Compound	Space group	System	Theory	Remark	Result
ordered Hf0.5Zr0.5O2	No. 7	N–N complex (N_O–N_O), polar orthorhombic phase, Hf and Zr in alternate (001) planes, charge +1, spin 1/2, on the O site with 1 Hf and 2 Zr at a mean 2.11 Å and the O site with 1 Hf and 2 Zr at a mean 2.11 Å, about C1 symmetry, nucleus: Zr with 6 O at 2.11 to 2.34 Å and 1 N at 2.19 Å, 3.03 Å from the atom with the most spin	HSE	-	⁹¹Zr quadrupole coupling constant C_Q 22.8 MHz; nuclear quadrupole coupling asymmetry η 0.69; ∫(ρ↑ − ρ↓) dV over the atom's Voronoi cell 0.038 electrons; PAW-sphere s spin population of the atom 0.011 electrons; atomic p spin population ρ_p (PAW sphere) 0.004 electrons; d-orbital spin population in the atom's PAW sphere 0.024 electrons
monoclinic ZrO2	P21/c	Ga on Zr's site next to a vacancy of O, charge -2, spin 1/2, on the O site with 3 Zr at a mean 2.09 Å, about C1 symmetry, nucleus: Zr with 7 O at 2.09 to 2.27 Å, 3.36 Å from the atom with the most spin	DD-PBE0 on HSE06 geometries	not checked against measurements	⁹¹Zr quadrupole coupling constant C_Q -21.4 MHz